Simulation summary

Ce on Zr's site in Pb2ZrTiO6 in R3m was studied in r²SCAN (remark: this charge state isn't settled), where its d_min(Ce–O), q = +4 equals 2.09 Å, its displacement of Ce from the lattice site in charge state +4 equals 0.16 Å, its d_min(Ce–O), q = 0 equals 2.14 Å, its displacement of Ce from the lattice site in charge state 0 equals 0.15 Å, its d_min(Ce–O), q = -1 equals 2.22 Å and its displacement of Ce from the lattice site in charge state -1 equals 0.02 Å.